Simulation summary

InGaZnO4 (amorphous), O atom (bonded to 2 In and 2 Ga; 3.84 Å from the defect) at interstitial H (charge -1; as a hydroxyl; nearest metals Zn at 2.6 Å, Zn at 2.7 Å, In at 2.7 Å, In at 2.9 Å and Zn at 3.4 Å) by HSE06 on r2SCAN geometries (remark: such values missed their lab check; a learned potential made the glass; it may ionize in a larger cell; metals trap two of the electrons, and in HSE06 such forms are almost never as stable as charge +1) -> oxygen-17 quadrupolar coupling C_Q 2.87 MHz
amorphous phase of In-Ga-Zn-O with 1:1:2 cation stoichiometry, O atom (bonded to 1 Ga and 3 Zn; 2.72 Å from the defect) at an O vacancy (charge +2; the missing O was bonded to 2 In and 2 Zn; nearest metals Zn at 1.7 Å, In at 2.6 Å, Ga at 3.0 Å, Zn at 3.1 Å and Zn at 3.2 Å) by LAK on r2SCAN geometries (remark: such values missed their lab check; a learned potential made the glass; includes a lasting rearrangement of the glass; the sign means little, as η is near 1) -> oxygen-17 quadrupolar coupling C_Q -1.93 MHz
amorphous phase of In-Ga-Zn-O with 3:1:2 cation stoichiometry, O atom (bonded to 3 In; 2.73 Å from the defect) at an O vacancy holding one H (charge -1; as H on metal; the missing O was bonded to 2 In, 1 Ga and 1 Zn; nearest metals Ga at 1.9 Å, Zn at 1.9 Å, In at 2.1 Å, In at 2.3 Å and In at 3.7 Å) by HSE06 on r2SCAN geometries (remark: such values missed their lab check; a learned potential made the glass; metals trap two of the electrons, and in HSE06 such forms are almost never as stable as charge +1) -> oxygen-17 quadrupolar coupling C_Q 5.21 MHz
amorphous phase of In-Ga-Zn-O with 1:4:1 cation stoichiometry, O atom (bonded to 2 Ga and 1 Zn; 3.22 Å from the defect) at interstitial H (charge +1; as a hydroxyl; nearest metals In at 2.4 Å, Ga at 2.5 Å, Ga at 2.6 Å, Ga at 2.8 Å and Ga at 3.0 Å) by LAK on r2SCAN geometries (remark: such values missed their lab check; a learned potential made the glass) -> oxygen-17 quadrupolar coupling C_Q 4.60 MHz
In2O3 (amorphous), O atom (bonded to 4 In; 3.83 Å from the defect) at an O vacancy (charge +2; the missing O was bonded to 3 In; nearest metals In at 2.5 Å, In at 2.9 Å, In at 3.2 Å, In at 3.6 Å and In at 3.8 Å) by HSE06 on r2SCAN geometries (remark: such values missed their lab check; a learned potential made the glass; includes a lasting rearrangement of the glass; the sign means little, as η is near 1) -> oxygen-17 quadrupolar coupling C_Q -2.82 MHz
amorphous In-Ga-Zn oxide (In:Ga:Zn = 2:1:1), O atom (bonded to 2 In and 1 Ga; 2.61 Å from the defect) at an O vacancy holding two H (charge 0; as two H on metals; the missing O was bonded to 2 Ga and 1 Zn; nearest metals Ga at 1.9 Å, Zn at 1.9 Å, Ga at 2.2 Å, Ga at 2.8 Å and In at 3.6 Å) by LAK on r2SCAN geometries (remark: such values missed their lab check; a learned potential made the glass; includes a lasting rearrangement of the glass) -> oxygen-17 quadrupolar coupling C_Q 5.12 MHz
amorphous oxide of In and Zn in the atomic ratio 5:1, O atom (bonded to 3 In at 2.11 to 2.18 Å), defect-free, quenched sample 1 by r2SCAN meta-GGA (remark: such values missed their lab check; a learned potential made the glass) -> oxygen-17 quadrupolar coupling C_Q 4.24 MHz, η_Q 0.74
amorphous phase of In-Ga-Zn-O with 4:2:3 cation stoichiometry, O atom (bonded to 2 In and 2 Zn; 3.17 Å from the defect) at an O vacancy (charge +2; the missing O was bonded to 1 In, 1 Ga and 2 Zn; nearest metals Zn at 2.3 Å, Zn at 2.3 Å, Ga at 2.9 Å, Ga at 3.2 Å and In at 3.7 Å) by r2SCAN meta-GGA (remark: such values missed their lab check; a learned potential made the glass; includes a lasting rearrangement of the glass) -> oxygen-17 quadrupolar coupling C_Q 2.72 MHz, η_Q 0.54
amorphous In-Ga-Zn oxide (In:Ga:Zn = 10:1:1), O atom (bonded to 4 In; 2.87 Å from the defect) at interstitial H (charge +1; as a hydroxyl; nearest metals Zn at 2.2 Å, In at 2.6 Å, In at 2.7 Å, In at 2.8 Å and In at 2.9 Å) by HSE06 on r2SCAN geometries (remark: such values missed their lab check; a learned potential made the glass) -> oxygen-17 quadrupolar coupling C_Q 3.67 MHz
amorphous oxide of In and Ga in the atomic ratio 1:1, O atom (bonded to 2 In and 1 Ga; 3.32 Å from the defect) at interstitial H (charge -1; as a hydroxyl; nearest metals Ga at 2.4 Å, Ga at 2.5 Å, Ga at 2.5 Å, Ga at 2.8 Å and In at 2.9 Å) by HSE06 on r2SCAN geometries (remark: such values missed their lab check; a learned potential made the glass; it may ionize in a larger cell; metals trap two of the electrons, and in HSE06 such forms are almost never as stable as charge +1; includes a lasting rearrangement of the glass) -> oxygen-17 quadrupolar coupling C_Q 4.93 MHz
amorphous In-Zn oxide (In:Zn = 1:3), O atom (bonded to 1 In and 3 Zn at 1.93 to 2.11 Å), defect-free, quenched sample 2 by LAK on r2SCAN geometries (remark: such values missed their lab check; a learned potential made the glass; the sign means little, as η is near 1) -> oxygen-17 quadrupolar coupling C_Q -2.26 MHz
amorphous In-Ga-Zn oxide (In:Ga:Zn = 5:1:3), O atom (bonded to 3 In and 1 Zn; 3.53 Å from the defect) at an O vacancy (charge +2; the missing O was bonded to 3 In and 1 Zn; nearest metals Zn at 2.1 Å, In at 2.5 Å, In at 2.8 Å, In at 2.9 Å and Zn at 3.2 Å) by r2SCAN meta-GGA (remark: such values missed their lab check; a learned potential made the glass; includes a lasting rearrangement of the glass) -> oxygen-17 quadrupolar coupling C_Q -3.16 MHz, η_Q 0.55